1. MgTiGa2 (P4/mmm): PBEsol+DMFT maximum long-time d-shell magnetic moment in the paramagnetic phase 0.241 μB, maximum instantaneous local moment of a d shell 1.692 μB, quasi-particle mass in units of the bare band mass 1.276
2. tetragonal MgMnNi2C (#123): PBEsol+DMFT (remark: not the ground state) maximum long-time d-shell magnetic moment in the paramagnetic phase 1.886 μB, maximum instantaneous local moment of a d shell 2.486 μB, quasi-particle mass in units of the bare band mass 3.775
3. orthorhombic MoAl2 (#65): PBEsol+DMFT maximum long-time d-shell magnetic moment in the paramagnetic phase 0.269 μB, maximum instantaneous local moment of a d shell 1.718 μB, quasi-particle mass in units of the bare band mass 1.259
4. orthorhombic HfMnFeP2 (#22): PBEsol+DMFT maximum long-time d-shell magnetic moment in the paramagnetic phase 0.181 μB, maximum instantaneous local moment of a d shell 1.787 μB, quasi-particle mass in units of the bare band mass 1.225